Calculated properties

Crystal & Space group & Method & Remark & Result & measured \\
\hline
MoWS$_{4}$ & Pc, no. 7 & MS-PBEl & - & m$_{h}$* (harmonic average over directions) 0.767 m0 & - \\
K$_{2}$RbFrBrCl$_{3}$ & Pm, no. 6 & GGA-PBEsol & doubtful & m$_{h}$* (harmonic average over directions) 2.050 m0 & - \\
AlAuS$_{2}$ & P4$_{2}$/m, no. 84 & PBEsol+D3(BJ) & - & m$_{h}$* (harmonic average over directions) 0.902 m0 & - \\
HfCs$_{2}$BrCl$_{4}$I & I4mm, no. 107 & vdW-DF-cx & - & m$_{h}$* (harmonic average over directions) 0.956 m0; Cs$_{2}$HfBr$_{5}$I–Cs$_{2}$HfCl$_{5}$I mixing energy (I4mm endmembers as reference) -0.937 meV atom⁻¹ & - \\
AgNa$_{2}$AsS$_{4}$ & Pmn2$_{1}$, no. 31 & LDA & - & m$_{h}$* (harmonic average over directions) 1.218 m0 & - \\
ZnTe & R$\bar{3}$m, no. 166 & PBEsol+D3(BJ) & - & m$_{h}$* (harmonic average over directions) 0.371 m0 & ZnTe (zincblende, F-43m): hole mass = 0.65 m_e (300 K) \\
LuYLa$_{2}$O$_{6}$ & R3, no. 146 & SCAN & - & m$_{h}$* (harmonic average over directions) 1.571 m0 & - \\
YHBrI & P-3m1 & r²SCAN+D3(BJ) & doubtful: differences from other cells or methods may come from unequal k-meshes, smearings or other settings & m$_{h}$* (harmonic average over directions) 1.047 m0 & - \\